Simulation summary

- bare (110)-oriented tantalum surface, surface Ta atom (bonded to H and 10 Ta; level with the adsorbate-free surface's top heavy atom; one of 2 alike) beside reacted SiH(NMe2)3 (split into C6H18N3Si (on Ta) and H (on Ta)), θ = 0.81 nm⁻²: r2SCAN on r2SCAN+rVV10 geometries (remark: other products may be lower) Bader charge of Ta (ground state) 0.07 e, Bader charge of Ta (with the core hole, counting its charge) -0.63 e
- TaN(100) (cubic, clean, distorted), surface Ta atom (bonded to 5 N, and to Cl and Ti of the adsorbate; 0.5 Å below the adsorbate-free surface's top heavy atom; one of 2 alike) beside intact adsorbed TiCl4, θ = 0.65 nm⁻²: r2SCAN on r2SCAN+rVV10 geometries (remark: the thin slab distorts; the surface is metastable, as it has a lower form) Bader charge of Ta (ground state) 1.80 e, Bader charge of Ta (with the core hole, counting its charge) 1.33 e